Calculated properties

When Li4NCl [R-3m, rhombohedral] is calculated with r²SCAN, the mean phonon frequency (Li) is 381 cm-1, the mean phonon frequency (N) is 406 cm-1 and the mean phonon frequency (Cl) is 146 cm-1.
When LiLuSiO4 [Pnma] is calculated with r²SCAN, the mean phonon frequency (Li) is 289 cm-1, the mean phonon frequency (Lu) is 136 cm-1, the mean phonon frequency (Si) is 589 cm-1 and the mean phonon frequency (O) is 481 cm-1.
We ran r²SCAN on BaCa2F6 [C2/m, monoclinic] and found that its mean phonon frequency (Ba) is 96 cm-1, its mean phonon frequency (Ca) is 244 cm-1 and its mean phonon frequency (F) is 235 cm-1.
We ran r²SCAN on CoAs2 [P21/c] and found that its mean phonon frequency (Co) is 256 cm-1 and its mean phonon frequency (As) is 200 cm-1.
When LaMo3(BO3)4 [R32] is calculated with r2SCAN+U, the mean phonon frequency (La) is 121 cm-1, the mean phonon frequency (Mo) is 226 cm-1, the mean phonon frequency (B) is 898 cm-1 and the mean phonon frequency (O) is 503 cm-1.
We ran r²SCAN on alpha-PbO2-type tin dioxide [Pbcn, orthorhombic] and found that its mean phonon frequency (Sn) is 213 cm-1 and its mean phonon frequency (O) is 474 cm-1.
When Ag3Sn2Ge3P6 [I-43m, cubic] is calculated with r²SCAN, the mean phonon frequency (Ag) is 84 cm-1, the mean phonon frequency (Sn) is 113 cm-1, the mean phonon frequency (Ge) is 193 cm-1 and the mean phonon frequency (P) is 290 cm-1.
When SrCrVO5 [C2/c, monoclinic] is calculated with r2SCAN+U, the mean phonon frequency (Sr) is 136 cm-1, the mean phonon frequency (Cr) is 288 cm-1, the mean phonon frequency (V) is 421 cm-1 and the mean phonon frequency (O) is 436 cm-1.